Simulation summary

Bi₂AgK₂Cs₃ (space group R3̄m, rhombohedral) was studied in r²SCAN shifted to the HSE06 gap+SOC, where its index of refraction at 589 nm for light polarized perpendicular to the c-axis equals 3.15 and its c-axis refractive index at 589 nm equals 3.82.
Within r²SCAN+U shifted to the HSE06 gap, Bi2Fe2Al2O9 (space group Pbam) is found to have a refractive index along the a axis at 589 nm of 2.18, a refractive index along the b axis at 589 nm of 2.18 and a c-axis refractive index at 589 nm of 2.08.
TiRh₂CoO₆ (space group R3, rhombohedral) was studied in r²SCAN+U shifted to the HSE06 gap, where its index of refraction at 589 nm for light polarized perpendicular to the c-axis equals 3.01 and its c-axis refractive index at 589 nm equals 3.05.
Te₂Se (space group R3m, rhombohedral) was studied in r²SCAN shifted to the HSE06 gap+SOC, where its index of refraction at 589 nm for light polarized perpendicular to the c-axis equals 5.45 and its c-axis refractive index at 589 nm equals 6.83.
Within r²SCAN shifted to the HSE06 gap, LiCuO (space group I4/mmm) is found to have an index of refraction at 589 nm for light polarized perpendicular to the c-axis of 2.44 and a c-axis refractive index at 589 nm of 2.32.
Within r²SCAN shifted to the HSE06 gap, AlLaO₃ (space group P1̄, triclinic) is found to have a refractive index at 48° from [001] at a wavelength of 589 nm of 1.78, a refractive index n at 40° from [100] (λ = 589 nm) of 1.79 and a n (λ = 589 nm, E at 8° to b) of 1.81.
Within r²SCAN+rVV10 shifted to the HSE06 gap, C18H19BrO2 (space group P21) is found to have a refractive index n at 5° from [100] (λ = 589 nm) of 1.70, a refractive index along the b axis at 589 nm of 1.78 and a refractive index at 589 nm nearly normal to the ab plane of 1.94.
Within r²SCAN shifted to the HSE06 gap, TaRuRhO₆ (space group P4₂nm, tetragonal) is found to have an index of refraction at 589 nm for light polarized perpendicular to the c-axis of 3.90 and a c-axis refractive index at 589 nm of 2.88.
Within r²SCAN+U shifted to the HSE06 gap, Li₃Ni₂C₄O₁₂ (space group P1, triclinic) is found to have a n (λ = 589 nm, E at 40° to b) of 1.53, a refractive index n at 30° from [100] (λ = 589 nm) of 1.72 and a refractive index at 30° from [001] at a wavelength of 589 nm of 2.48.
Within r²SCAN+U shifted to the HSE06 gap, CoBiLiF₆ (space group P3̄1c, trigonal) is found to have an index of refraction at 589 nm for light polarized perpendicular to the c-axis of 1.65 and a c-axis refractive index at 589 nm of 1.66.
FrLuSe2 (space group R-3m) was studied in r²SCAN+rVV10 shifted to the HSE06 gap, where its index of refraction at 589 nm for light polarized perpendicular to the c-axis equals 2.51 and its c-axis refractive index at 589 nm equals 2.47.
NaAgCdCl4 (space group Imma) was studied in r²SCAN+rVV10 shifted to the HSE06 gap, where its refractive index along the a axis at 589 nm equals 1.80, its refractive index along the b axis at 589 nm equals 1.80 and its c-axis refractive index at 589 nm equals 1.82.